DFT (r2SCAN) gives Pd7 Si2 Sr3 (space group R3̄m) a width of hyperbolic range of 0.00 eV and a mean interband ε2 from 800 to 2500 nm of 33.

DFT (r2SCAN) predicts that Ir1 Ta2 Ti1 (space group Ama2) has a width of hyperbolic range of 0.00 eV and a mean interband ε2 from 800 to 2500 nm of 47.